{"formula": "monoclinic radium scandium oxide Ra5Sc4O11", "sg": "Cc, no. 9", "case": "compare: mixture", "xc": "LDA against the same mixture", "LDA decomposition energy (compound minus competing-phase mixture) [meV/atom]": 46}
{"formula": "rhombohedral Bi2GeTe4", "sg": "R-3m, no. 166", "case": "compare: mixture", "xc": "LDA against the same mixture", "LDA decomposition energy (compound minus competing-phase mixture) [meV/atom]": -14}
{"formula": "rhombohedral neodymium copper oxide NdCuO2", "sg": "R-3m, no. 166", "case": "compare: mixture", "xc": "LDA against the same mixture", "LDA decomposition energy (compound minus competing-phase mixture) [meV/atom]": 75}
{"formula": "cubic Nd-Ni-In compound NdNi4In", "sg": "F-43m, no. 216", "case": "compare: mixture", "xc": "LDA against the same mixture relaxed again", "LDA decomposition energy (compound minus competing-phase mixture) [meV/atom]": -9}
{"formula": "La3Mg3Ni2Au", "sg": "P-62m", "case": "compare: mixture", "xc": "LDA against the same mixture", "LDA decomposition energy (compound minus competing-phase mixture) [meV/atom]": 8}
{"formula": "orthorhombic KVO3·H2O", "sg": "Pna2_1, no. 33", "case": "compare: mixture", "xc": "LDA against the same mixture", "LDA decomposition energy (compound minus competing-phase mixture) [meV/atom]": 17}
{"formula": "LiBaHTe", "sg": "P3m1", "case": "compare: mixture", "xc": "LDA against the same mixture", "LDA decomposition energy (compound minus competing-phase mixture) [meV/atom]": -14}